Computed values

With r2SCAN with HSE06 band edges, we obtain for crystalline Zr3ScN4 on an a-Al2O3 substrate (remark: a learned potential made the glass; doubtful) a hole Schottky barrier of 5.166 eV.

Calculations on a chromium(110)/silica(111) (α-cristobalite type) stack with r2SCAN+rVV10 yield an interfacial distance of 1.34 angstrom.